- PbHgZn2Te4 (space group Pmm2): HSE06 unit-cell parameter a 4.517 angstrom, b 9.202 angstrom, unit-cell parameter c 6.691 angstrom
- NiAs-type AlP (space group P63/mmc), Mo substituting for Al, 1 in 24: HISS mean density of states in a window of roughly ±0.4 eV centred on E_F 0.073 states/eV per atom, spin polarization near the Fermi level 12.95 %, total spin magnetic moment of the cell 2.54 μB, highest spin magnetic moment among all atomic sites 2.034 μB
- CrPd14Ag (space group P4/mmm), neutral Pd-site vacancy (site 1 of 5), 32 atoms/cell: r2SCAN (remark: doubtful) total spin magnetic moment of the cell 1.513 μB
- Cs2NaScH6 (space group Fm-3m), (110) face, d_slab = 9.4 Å: HSE06 ionization potential (IP) 5.63 eV